DFT results

amorphous In-Ga-Zn oxide (In:Ga:Zn = 2:3:1), In atom (bonded to 6 O; 3.72 Å from the defect) at an O vacancy holding one H (charge +1; as H on metal; the missing O was bonded to 2 In and 2 Ga; nearest metals Ga at 1.9 Å, In at 2.3 Å, Ga at 2.5 Å, In at 2.8 Å and Ga at 3.6 Å) by r²SCAN (remark: not checked against measurements; a learned potential made the glass; without the cell's charged background, about 0.2 eV higher per unit of positive charge; with the core hole its sign may differ) -> In 1s XPS binding energy shift (initial-state approximation) referenced to the mean of all In sites in the defect-free film 0.26 eV, defect-induced initial-state shift in the In 1s binding energy of the same atom 0.16 eV